Q: What does GGA-PBEsol give for monoclinic CoPSe (P2<sub>1</sub>/c, #14) (remark: doubtful: the gap is so narrow that the bands may be crossed or inverted)?
A: The calculated smallest direct gap is 0.624 eV.

Task: estimate the r²SCAN result for cubic HfTiCr<sub>4</sub> (F-43m, #216).
Answer: lattice constant a 6.943 Å